Computed values

Experimentally, WC (Fm-3m) has a band gap of 0 eV (cubic, a metal, no gap). When WC (space group Fm-3m) is calculated with r²SCAN, the computed energy gap is 0.00 eV.

We ran PET-OMat-S (machine-learned potential) on ScGe2 (space group Cmcm) and found that its average volume per atom is 18.6 Å³ per atom.